Simulation summary

clean Ru(0001) surface, S atom (bonded to H and C, and to 2 Ru of the surface) of intact adsorbed BuSH, 0.99 nm⁻² coverage
functional: PBEsol ΔSCF on r²SCAN+rVV10 geometries
remark: its lab check passed, but had no case like this; at best metastable, as a reacted form is lower
core-level S 2p3/2 binding energy (from the Fermi level, calibrated to one measured line): 163.98 eV

bare (100)-oriented silicon surface with asymmetric dimers in a primitive (2×2) pattern, S atom (bonded to H and C, and to Si of the surface) of intact adsorbed EtSH, 0.85 nm⁻² coverage
functional: HSE06 ΔSCF on r²SCAN+rVV10 geometries
remark: its lab check passed, but had no case like this; at best metastable, as a reacted form is lower
core-level S 2p3/2 binding energy (from the vacuum level of the adsorbate-free surface, calibrated to one measured line): 169.32 eV

dehydrated amorphous SiO2 surface exposing strained silicon atoms and bearing 1.4 free OH groups per square nanometer, S atom (in CH3O3S; bonded to 3 O and C) of reacted MeSO3H (split into CH3O3S (on Si) and H (on O)), 0.69 nm⁻² coverage
functional: r²SCAN ΔSCF on r²SCAN+rVV10 geometries
remark: its lab check passed, but had no case like this; one small patch, and a learned potential made the glass; the surface is metastable, as it has a lower form; other products may be lower
core-level S 2p3/2 binding energy (from the vacuum level of the adsorbate-free surface, calibrated to one measured line): 174.91 eV